{"compound": "CrTiTaO6", "space_group": "P42nm, tetragonal", "method": "r²SCAN+U", "volumetric mass density [g/cm³]": 6.48, "energy relative to the most stable decomposition products [meV per atom]": -1}
{"compound": "Ba5Sb3", "space_group": "P63/mcm, hexagonal", "method": "r²SCAN+rVV10", "compression modulus [GPa]": 29}
{"compound": "LaB2C2 (101) surface", "space_group": "P4/mbm, tetragonal", "method": "r²SCAN+rVV10", "surface energy [J/m^2]": 1.9}
{"compound": "ordered Cs0.5K0.5Se", "space_group": "Pmc21, orthorhombic", "method": "r²SCAN+rVV10", "formation energy from the elements [eV atom⁻¹]": -1.1}
{"compound": "SnONH", "space_group": "R3m", "method": "HSE06 hybrid DFT", "theoretical bandgap [eV]": 3.4}
{"compound": "Hf16Ag8SiTe7", "space_group": "P4mm, tetragonal", "method": "r2SCAN meta-GGA", "net magnetization [μ_B/atom]": 0.0}
{"compound": "Ni4TiGe3O12", "space_group": "R-3, rhombohedral", "method": "HSE06 hybrid DFT", "theoretical bandgap [eV]": 4.5}
{"compound": "BeZnSi2As4 (010) surface", "space_group": "Pc, monoclinic", "method": "the study of adsorption in HSE06 (starting from r²SCAN's structures)", "energy of hydrogen adsorption with the Heyd–Scuseria–Ernzerhof (HSE06) functional [eV]": -0.36}
{"compound": "NiCoRh4O8 (111) surface", "space_group": "F-43m, cubic", "method": "RPBE", "E_ads(H) from RPBE [eV]": -0.58, "ΔE_OH* (RPBE) [eV]": -0.35, "energy of adsorption of H minus that of OH using the Hammer–Hansen–Nørskov revised PBE (RPBE) functional [eV]": -0.23}
{"compound": "Gd2MnN3", "space_group": "Immm, orthorhombic", "method": "r2SCAN meta-GGA", "volumetric mass density [g/cm³]": 8.57, "energy relative to the most stable decomposition products [meV per atom]": -7, "cohesive energy [eV atom⁻¹]": 5.66}
{"compound": "Rb2Ni2(SO4)3 langbeinite", "method": "r²SCAN+U", "formation energy from the elements [eV atom⁻¹]": -1.8}
{"compound": "NaCa3GdPd11O16", "space_group": "Cm", "method": "HSE06 hybrid DFT", "theoretical bandgap [eV]": 0.7}
{"compound": "CsLi3Ba3Pt3", "space_group": "P4/nmm, tetragonal", "method": "r²SCAN+rVV10", "volumetric mass density [g/cm³]": 6.27, "energy relative to the most stable decomposition products [meV per atom]": 33, "cohesive energy [eV atom⁻¹]": 3.57, "total DOS at the Fermi energy [per eV per atom]": 0.48}
{"compound": "CuP15 (011) surface", "space_group": "P21/c, monoclinic", "method": "r2SCAN meta-GGA", "surface energy [J/m^2]": 0.1}
{"compound": "TiMoAl2Si2", "space_group": "P4/mmm, tetragonal", "method": "r2SCAN meta-GGA", "volume per atom [Å^3/atom]": 15}
{"compound": "AlTi4N5", "space_group": "R-3m, rhombohedral", "method": "a learned potential, on a structure that the potential relaxed and DFT didn't", "MLIP-relaxed volume (no DFT relaxation) [Å^3/atom]": 9.18, "formation energy from a machine-learning potential on its own relaxed structure without DFT relaxation [eV atom⁻¹]": -1.684, "ΔE_MLIP vs. competing phases (MLIP-relaxed, not DFT-relaxed) [meV per atom]": 78}